Calculated properties

When PdMn2Cr (Fm-3m) is calculated with PET-OMat-S (machine-learned potential) (remark: doubtful: the cell is unstable against strain in DFT), the bulk modulus B is 130 GPa. We ran PET-OMAD-S+D3(BJ) (machine-learned potential) on Zn3Be2Se3Te2 (Cm) and found that its bulk modulus B is 65 GPa.